[r2SCAN on HSE06 geometries] bixbyite In2O3 (Ia-3), Si on In's site next to Zn on In's site, charge +1, spin 1/2, on the In site with 6 O at a mean 2.19 Å and the In site with 6 O at a mean 2.19 Å, about C1 symmetry, nucleus: In with 5 O at 2.09 to 2.19 Å, 4.31 Å from the atom with the most spin (remark: a lower, rearranged state exists): quadrupolar coupling constant C_Q of ¹¹⁵In = 267 MHz, net spin within the atom's Voronoi cell = -0.001 electrons